formula; symmetry; functional; result
cubic TiCu4Au; F-43m; r²SCAN; "spectral reflectance R(λ) at 450 nm 60 %; spectral reflectance R(λ) at 550 nm 52 %; spectral reflectance R(λ) at 633 nm 55 %; spectral reflectance R(λ) at 650 nm 54 %"
La8Ga2Bi; C2/m; r²SCAN; "NN La–Ga separation 3.12 Å; shortest La–La bond length 3.21 Å; NN La–Bi separation 3.38 Å"